Sr(HF2)2 (Fddd) / r2SCAN / elastic shear modulus 16 GPa / modulus of elasticity 42 GPa
quartz (silica) (P3_221), (01-11) facet / PBEsol / VBM depth below vacuum 8.0 eV [lab value: SiO2 (amorphous): ionisation energy = 9.4 eV]
sodium lithium telluride (NaLiTe) (Pnma) / r²SCAN+rVV10 / net magnetic moment μ 0.0 Bohr magnetons per atom
manganese tin oxide (Mn2SnO6) (Pbcn) / r2SCAN / net magnetic moment μ 0.0 Bohr magnetons per atom
LiMo3Re3Te8 (P1) / r²SCAN+rVV10 / E_form -0.3 eV atom⁻¹
Hg3S2F2 (I213) / HSE06 / calculated Eg 3.3 eV
CrTaN2 (P63/mmc) / r2SCAN / ρ 11.05 g/cc / decomposition energy (negative if stable) 39 meV/atom / cohesive energy (E_coh) 6.31 eV atom⁻¹ / Fermi-level density of states 0.06 per eV per atom
SiTeS (P2_1/c) / DD-RSH-CAM with spin-orbit coupling / calculated energy by which the lowest direct gap exceeds the band gap with the DD-RSH-CAM functional 0.08 eV
aluminum niobium oxide (AlNbO3) (Cm) / r2SCAN / E_form -2.9 eV atom⁻¹
LiCu3AlSbO6 (P312), (11-20) facet / r2SCAN / VBM depth below vacuum 5.1 eV
lithium hafnium telluride (Li2HfTe3) (C2/m) / r²SCAN+rVV10 / elastic shear modulus 23 GPa / modulus of elasticity 57 GPa
Hf4Sn2N3 (C2/m) / r2SCAN / volume 16 Å³/atom